{"compound": "amorphous-phase InGaZnO4", "system": "O atom (of a hydroxyl; neighbours Zn at 2.01 Å (which has 4 O), Zn at 2.02 Å (5 O), In at 2.17 Å (6 O); H at 1.002 Å; 1.0 Å from the defect) at an O vacancy holding two H (charge +2; as one H on metal and a hydroxyl; the missing O was bonded to 1 In, 1 Ga and 1 Zn; nearest metals Ga at 1.8 Å, In at 2.4 Å, Zn at 2.5 Å, Zn at 3.0 Å and Ga at 3.6 Å)", "method": "HSE06 ΔSCF on r2SCAN geometries", "remark": "a learned potential made the glass; without the cell's charged background, about 0.2 eV higher per unit of positive charge", "O 1s XPS binding energy shift vs. the mean over O atoms in the defect-free film [eV]": 1.01}